DFT results

At the SCAN level, C15 LaRu2 (Fd-3m, no. 227) shows a La spin moment of 0.02 μB and a Ru spin moment of 0.17 μB.